DFT results

When the gas-phase ion-pair formation e⁻ + 1,4-C6H4(NH2)2 → C6H7N2⁺ (SMILES [NH]c1ccc(N)cc1) + H⁻ + e⁻ (parent molecule: 1,4-diaminobenzene) is calculated with B2GP-PLYP-D3(BJ)//ωB97X-D3(BJ) (remark: not checked against measurements), the thermochemical threshold E_th(0 K) is 9.70 eV.
We ran HSE06 ΔSCF on r2SCAN+rVV10 geometries on a surface N atom (bonded to 2 H and Si, and to Si of the adsorbate; donating 2 H bonds to N; 0.1 Å below the adsorbate-free surface's top heavy atom) beside intact adsorbed Si2Cl6 on β-Si3N4(0001) with 6.0 NH2 and 6.0 NH per nm² (coverage 0.67 per nm²) (remark: its lab check passed, but had no case like this) and found that its binding energy E_b of the nitrogen 1s level with respect to the vacuum level of the surface without adsorbates (calibrated to one measured line) is 403.32 eV and its N 1s CLS relative to the substrate component is 2.88 eV.
We ran LAK on r2SCAN geometries on a Zn atom (bonded to 4 O; to 3 O without the defect; 3.68 Å from the defect) at interstitial H (charge +1; as a hydroxyl; nearest metals Ga at 2.4 Å, Zn at 2.4 Å, Zn at 2.6 Å, Ga at 3.2 Å and Zn at 3.4 Å) in amorphous indium gallium zinc oxide with an atomic ratio of In:Ga:Zn = 1:3:6 (remark: such values missed their lab check; a learned potential made the glass) and found that its ⁶⁷Zn quadrupolar coupling constant C_Q is 36.7 MHz.
When a Si vacancy near the SiO2-covered polar faces of 4H-SiC (3.8 Å into the 4H-SiC from interface 2, the C face, (000-1), of 4H-SiC against SiO2, at a site bonded to 4 C) is calculated with HSE06 (remark: one site in one model; one charge is only metastable; this method missed its lab check), the ε_vert(-3 → -4) − E_VBM of 4H-SiC is 3.92 eV, the relaxation energy after the vertical transition from charge -3 to -4 is 0.46 eV, the ε_vert(-4 → -3) − E_VBM of 4H-SiC is 3.04 eV, the relaxation energy after the vertical transition from charge -4 to -3 is 0.42 eV and the mass-weighted atomic displacement on charge capture or emission, ΔQ (-3/-4) is 1.0 amu^½ Å.